Simulation summary

When a silver-for-ruthenium substitution (Ag_{Ru}) in tetragonal RuAl2 (I4/mmm, tetragonal) (under -0.5% of biaxial strain in the (001) plane, 1 in 9) is calculated with HSE06, the theoretical gap between filled and empty levels is 0.000 eV.

We ran PBE+D3(BJ) on In2PAs (P213) and found that its theoretical gap between filled and empty levels is 0.000 eV.

We ran PBE on a gallium-for-silicon substitution (Ga_{Si}) in monoclinic Ge6Si (C2/m, monoclinic) (16.7% Ga) and found that its theoretical gap between filled and empty levels is 0.000 eV.

When a tellurium-for-bromine substitution (Te_{Br}) in vacancy-ordered double perovskite rubidium hexabromostannate(IV) (4.17% Te) is calculated with HSE03, the theoretical gap between filled and empty levels is 0.801 eV, the net spin moment of the cell is 1 μB and the largest spin moment on one atom is 0.489 μB.

When a neutral oxygen-site vacancy (V_{O}) in ferroelectric sodium nitrite (32-atom cell) is calculated with HSE06@PBE, the theoretical gap between filled and empty levels is 2.462 eV, the net spin moment of the cell is 2 μB and the largest spin moment on one atom is 0.477 μB.

When a ruthenium-for-indium substitution (Ru_{In}) (site 4 of 6) in monoclinic In3P2As (Cm, monoclinic) (16.7% Ru) is calculated with r²SCAN, the theoretical gap between filled and empty levels is 0.000 eV.

We ran PBEsol on a neutral phosphorus-site vacancy (V_{P}) (site 2 of 2) in rhombohedral ordered GaP0.5As0.5 (R3m, rhombohedral) (32-atom cell) and found that its theoretical gap between filled and empty levels is 0.000 eV.

We ran PBE+D3(BJ) on a lead-for-antimony substitution (Pb_{Sb}) in rhombohedral BiSbSe3 (R3m, rhombohedral) (1 in 7) and found that its theoretical gap between filled and empty levels is 0.000 eV.